Computed values

TaFeTe2 (P3m1), sheet, 3 layers; PBEsol+SOC; net magnetic moment: 0.19 μB/atom
Mg₆S₅Se (C2/m), Te_Se, substituted fraction x = 1/6; SCAN+rVV10 (remark: doubtful: it includes the strain energy of another functional's geometry); substitution energy: 1.71 eV